Simulation summary

Ir(111) with adsorbed CN was studied in rev-vdW-DF2, where its shortest bond from adsorbate C to surface Ir equals 1.95 Å, its shortest bond from adsorbate N to surface Ir equals 2.34 Å and its C-N bond length within the adsorbate equals 1.21 Å.

Within rev-vdW-DF2, CH3N(CH)CH adsorbed on Al/Ir-terminated IrAl(110) is found to have a shortest bond from adsorbate C to surface Ir of 1.95 Å, a C-H bond length within the adsorbate of 1.10 Å and a longest C-N bond length within the adsorbate of 1.48 Å.